Computed values

| Formula | Case | Theory | Remark | ¹⁷O quadrupolar coupling constant C_Q [MHz] | Asymmetry η_Q of the quadrupole coupling tensor |
|---|---|---|---|---|---|
| InGaZnO4 in a low-density amorphous state at 5.24 g/cm³ | O atom (bonded to 1 In, 1 Ga and 2 Zn; 2.50 Å from the defect) at an O vacancy (charge +2; the missing O was bonded to 2 Ga and 1 Zn; nearest metals Ga at 1.8 Å, Ga at 2.0 Å, Zn at 2.3 Å, Zn at 3.0 Å and Zn at 3.7 Å) | r²SCAN | such values missed their lab check; a learned potential made the glass; includes a lasting rearrangement of the glass | 2.65 | 0.76 |